the Y3RuIn3Ge2(10-10) surface (space group P-62m, #189) (film thickness 18.8 Å) was studied in DFT-r2SCAN, where its N(E) within ~0.2 eV of EF equals 0.434 states/eV per atom. MgMoPd6 (space group P4/mmm, #123) was studied in DFT-PBEsol, where its N(E) within ~0.4 eV of EF equals 0.592 states/eV per atom. the GaAlP2(11-20) surface (space group R-3m, #166) (film thickness 9.6 Å) was studied in DFT-r2SCAN, where its average nearest-neighbor distance ⟨dNN⟩ equals 2.279 Å, its film thickness t from the outermost nuclear positions equals 8.078 Å and its shortest interatomic distance equals 2.187 Å. Within TASK, the (100) surface of BeHg3Te4 (space group I-42m) (6.3 Å film) is found to have a valence band maximum below the vacuum level of 5.60 eV. Within r²SCAN+SOC, the (010) surface of PbSnS2 (space group C2/m) (16.4 Å film) (remark: doubtful: it includes the strain energy of another functional's geometry) is found to have a surface energy σ of 0.14 J/m2. Within DFT-r2SCAN, the NiAlNO(100) surface (space group P4/nmm, #129) (film thickness 7.1 Å) is found to have an electron work function of 4.14 eV. The neutral V_{Co} defect in ScCoCuSn (space group F-43m, #216) (32-atom cell, chemical potentials of the pure elements) was studied in SevenNet-0 (machine-learned potential), where its defect formation enthalpy ΔHf equals -0.13 eV. SrSe3 (space group P-421m, #113) was studied in r²SCAN+rVV10, where its average electron effective mass equals 0.63 m_e. Se substituting for Si in 1T-SiTe2 (space group P-3m1) (11.1% Se) was studied in rVV10, where its N(E) within ~0.4 eV of EF equals 0.533 states/eV per atom. Co4Ge6SnSi (space group Cm, #8) was studied in DFT-PBEsol, where its E_form equals -0.22 eV atom⁻¹. Within DFT (LDA), Ag2ZnAsSe4 (space group I-4, #82) is found to have a N(E) within ~0.4 eV of EF of 0.326 states/eV per atom. Within vdW-DF3-opt2, the (100) surface of AgCuIn2S4 (space group I-42m) (8.5 Å film) (remark: doubtful: it includes the strain energy of another functional's geometry) is found to have a surface energy σ of 1.02 J/m2. Within MACE-MPA-0 (machine-learned potential), the TiPdSi(001) surface (space group Pnma, #62) (film thickness 11.0 Å) is found to have a surface energy σ of 2.05 J/m2. Within mTASK, the N_{O} defect (site 4 of 4) in squaric acid (C2HO2) (site fraction 1/16) is found to have a total spin magnetic moment of the cell of 0.998 Bohr magnetons and a largest local magnetic moment (spin contribution) of 0.349 Bohr magnetons. Within DFT-HSE06, the SrCa5O6(010) surface (space group C2/m, #12) (film thickness 15.4 Å) is found to have a valence band maximum below the vacuum level of 4.49 eV. Within r²SCAN+D4, the InGa4AlSb6(010) surface (space group Cm, #8) (film thickness 19.6 Å) is found to have a calculated direct band gap of 1.073 eV. Within r²SCAN+D3(BJ), a sheet of Ti3Se2 (space group I4/mmm, #139) (1-layer) is found to have an average nearest-neighbor distance ⟨dNN⟩ of 2.598 Å, a z_max − z_min of the atomic positions of 5.292 Å and a length of lattice vector a of 3.351 Å. Within DFT-PBEsol, the Mg5SSe4(010) surface (space group Immm, #71) (film thickness 10.8 Å) is found to have a calculated band gap of 2.00 eV. The (11-20) surface of CdInSbS (space group R3m) (4.4 Å film) was studied in TM, where its E_vac − E_CBM equals 3.33 eV. Pb7Se6Te (space group C2/m, #12) was studied in DFT-PBEsol, where its compression modulus equals 52 GPa. Within HISS, the Gd2S3-type Sc2O3(100) surface (space group Pnma, #62) (film thickness 11.2 Å) is found to have a calculated direct band gap of 5.092 eV. Measurements on bulk Sc2O3 (bixbyite, Ia-3) find a band gap of 6.3 eV. Within DFT-r2SCAN, the Y2CrMoCSi2(010) surface (space group Cm, #8) (film thickness 7.4 Å) is found to have a N(E) within ~0.2 eV of EF of 0.458 states/eV per atom. A (100) film of AgCu7 (thickness t ≈ 7 Å) was studied in N12-SX, where its N(E) within ~0.2 eV of EF equals 0.287 states/eV per atom. rhombohedral Sb2Te3 (space group R-3m) was studied in BEEF-vdW, where its calculated HOMO-LUMO gap equals 0.181 eV.